compound  case  functional  remark  result
(101)-oriented alpha-cristobalite SiO₂ with a silanol number of 4.9 OH/nm2 (all single silanols)  reaction O-SiHCl2* + H2O2 → O-SiCl2(OH)* + H2O (oxidant's insertion; following O-H* + SiHCl3 → O-SiHCl2* + HCl; the grafted Si is bonded to one O of the surface), cell area 1.63 nm²  r²SCAN+rVV10  -  highest occupied level of the slab (before the step, relative to vacuum) -8.08 eV; lowest unoccupied level of the slab (before the step, relative to vacuum) -1.37 eV; highest occupied level of the slab (after the step, with any gaseous product gone, relative to vacuum) -8.36 eV; lowest unoccupied level of the slab (after the step, with any gaseous product gone, relative to vacuum) -1.69 eV
NH₂/NH-terminated β-Si₃N₄(0001) (6.0 NH₂/nm², 6.0 NH/nm²)  etch step (*N)2(*NH)SiF + HF(g) + H2O(g) → (*N)2SiF2···*NH2 + H2O(g) (HF adding across the Si-N back bond (to *NH), with H2O as the proton's relay; biaxially strained by -2%), cell area 1.44 nm²  r²SCAN+rVV10  other bonds change too  highest occupied level of the slab (after the step, with any gaseous product gone, relative to vacuum) -4.43 eV; lowest unoccupied level of the slab (after the step, with any gaseous product gone, relative to vacuum) -0.69 eV; change in the cell's outward dipole (after the step, with any gaseous product gone, from the surface before the step) -0.07 e Å